Within DFT-PBEsol, a Se$_\text{Cl}$ center in orthorhombic Ba$_{3}$SiCl$_{2}$ (space group No. 71) (substitution level 1/10) (remark: doubtful: it relaxed to a cell whose proportions differ from the given one's by over 8%) is found to have an energy of substitution of 0.33 eV.

A Br$_\text{Cl}$ center (site 1 of 2) in monoclinic RbICl$_{6}$ (space group No. 12) (substitution level 1/24) was studied in DFT-PBEsol, where its energy of substitution equals 0.17 eV.

Bi substituting for Nb in Hf2NbS3Te3 (space group P3m1) (1 in 4) was studied in r2SCAN+SOC (remark: doubtful: it includes the strain energy of another functional's geometry), where its energy of substitution equals 2.36 eV.

Within DFT-PBEsol, Se substituting for B in YNi3AuB (space group P-31m) (1 in 6) is found to have an energy of substitution of 1.66 eV.

Ta substituting for Zr in HfZr2TiSi8 (space group Amm2) (1 in 8) was studied in PET-OMat-S (machine-learned potential), where its energy of substitution equals 1.03 eV.

Within DFT-r2SCAN, C substituting for O in Ba2PtInO6 (space group Fm-3m) (1 in 24) is found to have an energy of substitution of 5.24 eV.

Within PET-OMat-S (machine-learned potential), a Cu$_\text{Mg}$ center (site 2 of 2) in orthorhombic magnesium cadmium zinc oxide Mg$_{6}$CdZnO$_{8}$ (space group No. 65) (substitution level 1/12) is found to have an energy of substitution of 4.76 eV.

Within BEEF-vdW, a Se$_\text{Sb}$ center in hexagonal Sr$_{3}$BSbO$_{3}$ (space group No. 194) (substitution level 1/6) (remark: doubtful: it includes the strain energy of another functional's geometry) is found to have an energy of substitution of -0.11 eV.

Au substituting for Hg (site 2 of 2) in Hg2GeTe4 (space group I-4) (1 in 10) was studied in DFT-PBEsol, where its energy of substitution equals 0.50 eV.

Within SevenNet-0 (machine-learned potential), a Cu$_\text{Ag}$ center in tetragonal Y-Pd-Ag compound Y$_{2}$Pd$_{5}$Ag (space group No. 139) (substitution level 1/4) is found to have an energy of substitution of 0.04 eV.

Within r2SCAN+SOC, a La$_\text{Mo}$ center in C11b MoGe$_{2}$ (substitution level 1/9) is found to have an energy of substitution of 2.41 eV.

Within DFT-PBEsol, a Rh$_\text{Al}$ center in tetragonal nickel aluminum oxide NiAl$_{2}$O$_{4}$ (space group No. 141) (substitution level 1/8) is found to have an energy of substitution of 5.50 eV.

A Cd$_\text{Ga}$ center in orthorhombic Sr-Ni-Ga compound Sr$_{2}$Ni$_{9}$Ga (space group No. 65) (substitution level 1/4) was studied in PET-OMat-S (machine-learned potential), where its energy of substitution equals 1.20 eV.

Within DFT-r2SCAN, Ca substituting for K (14-fold site) in K5PdO2I (space group P4/mmm) (1 in 20) is found to have an energy of substitution of -0.51 eV.

W substituting for Nb in Nb4BSi (space group P4/mcc) (1 in 16) was studied in r2SCAN+SOC (remark: doubtful: the cells may differ in a second way, such as a distortion that only some of them made, so their differences needn't come from the stated change), where its energy of substitution equals 0.46 eV.

A Te$_\text{Ag}$ center in orthorhombic AgC$_{2}$N$_{3}$ (space group No. 62) (substitution level 1/8) was studied in optPBE-vdW (remark: doubtful: it includes the strain energy of another functional's geometry), where its energy of substitution equals 1.61 eV.

A Pb$_\text{Y}$ center in rock-salt YN (space group No. 225) (substitution level 1/16) was studied in DFT-HSE06 (remark: doubtful: it includes the strain energy of another functional's geometry), where its energy of substitution equals 6.43 eV.

Within r2SCAN+rVV10, Re substituting for Sb (site 2 of 3) in SbTe (space group P-3m1) (1 in 18) is found to have an energy of substitution of 1.62 eV.

Within DFT-r2SCAN, Cu substituting for Mn in Mn2Ga5 (space group P4/mbm) (1 in 12) is found to have an energy of substitution of 0.96 eV.

Within PBEsol+D3(BJ), an As$_\text{S}$ center in orthorhombic KHS (space group No. 63) (substitution level 1/8) (remark: doubtful: it includes the strain energy of another functional's geometry) is found to have an energy of substitution of 3.15 eV.

Within rMS-RPBEl, an As$_\text{Te}$ center (site 2 of 4) in monoclinic Ge$_{7}$SSe$_{2}$Te$_{4}$ (space group No. 8) (substitution level 1/12) (remark: doubtful: it includes the strain energy of another functional's geometry) is found to have an energy of substitution of 0.75 eV.

A Pb$_\text{P}$ center in orthorhombic barium gold phosphide BaAu$_{2}$P$_{4}$ (space group No. 70) (substitution level 1/16) was studied in r2SCAN+rVV10, where its energy of substitution equals 1.49 eV.

A Cu$_\text{Ni}$ center in cubic V-Ni compound V$_{7}$Ni (space group No. 229) (substitution level 1/4) was studied in BEEF-vdW, where its energy of substitution equals 0.83 eV.

Within DFT-PBEsol, a Cd$_\text{In}$ center (next to 3 As and 1 Sb) in trigonal Al$_{6}$In$_{2}$AsSb$_{7}$ (space group No. 156) (substitution level 1/6) is found to have an energy of substitution of 0.51 eV.